First-principles data

Within SG4, PbGeTe6 [P4/mmm] is found to have a volume of 30.2 Å³/atom.
CaNi2SiAs [I4mm] was studied in r2SCAN, where its density of states within about 0.4 eV of the Fermi level equals 0.594 states/eV per atom.
The Si_C defect in Ta3CN2 [#187] (25% Si substitution) was studied in r2SCAN, where its lattice constant a equals 2.966 Å, its lattice constant c equals 17.90 Å, its mean distance from the doped site to its 6 nearest neighbours equals 2.691 Å and its change in volume per atom equals 3.319 %.
The neutral W_In defect (13-fold site) in Ti4WIn3 [#123] (simulation box of 32 atoms) was studied in r²SCAN+SOC, where its density of states within about 0.4 eV of the Fermi level equals 0.710 states/eV per atom.
Within PBEsol, SrPb2SnO [#123] is found to have a density of states within about 0.4 eV of the Fermi level of 0.256 states/eV per atom, a shear modulus (Hill average) of 31.11 GPa, a Young's modulus (Hill average) of 79.07 GPa, a highest zone-centre vibration of the computed cell of 338.0 cm⁻¹, a Poisson's ratio (Hill average) of 0.271 and a longitudinal speed of sound in a polycrystal of 3.419 km/s.
The (001) facet of gallium phosphide [#136] (film thickness 5.8 Å) was studied in HSE06, where its calculated band gap equals 1.25 eV. In the lab, bulk GaP (phase not stated) shows a band gap of 2.25 eV (300 K, thermal band gap).
Within r²SCAN+rVV10, P substituting for Se (next to 3 Zr) in HfZrS2Se2 [P2/m] (1 in 8) (remark: doubtful) is found to have a substitution energy of 2.29 eV.
Ta3V7Ge6 [#189] was studied in HSE03, where its density of states within about 0.4 eV of the Fermi level equals 0.464 states/eV per atom.
Within PBEsol, the Ba_Cs defect (site 2 of 2) in Cs2Sn2O3 [#166] (25% Ba substitution) is found to have a calculated widest gap near the Fermi level of 0.525 eV and a calculated gap between filled and empty levels of 0.000 eV.
Within r2SCAN, the neutral V_Sn defect in SnGe14C [#156] (64-atom supercell, referenced to the pure elements) (remark: doubtful) is found to have a defect formation energy of 1.64 eV.
Within BEEF-vdW, CaFe2Ni3 [#191] is found to have a density of states within about 0.4 eV of the Fermi level of 0.812 states/eV per atom, a spin polarisation near the Fermi level of -63.91 % and a largest spin moment on one atom of 2.747 μB.
Within PBEsol, the neutral V_Mo defect (6-fold site) in ZrMoN2 [#157] (simulation box of 36 atoms) is found to have a calculated gap between filled and empty levels of 0.000 eV.
The neutral V_As defect (site 6 of 6) in Ga7As6Sb [#8] (42-atom supercell, referenced to the pure elements) was studied in PET-OMat-S (machine-learned potential), where its defect formation energy equals 2.89 eV.
Within r2SCAN, the (311) surface of PtAg3 [Pm-3m] (4.8 Å film) is found to have a work function of 4.42 eV.
The (100) surface of Rh8Pt [I4/mmm] (8.1 Å film) was studied in PBEsol, where its surface energy equals 2.84 J/m2.
Within r2SCAN, FeRu4CoAl6 [Amm2] (remark: not the ground state) is found to have a mean distance from Ru to its 8 nearest neighbours of 2.558 Å.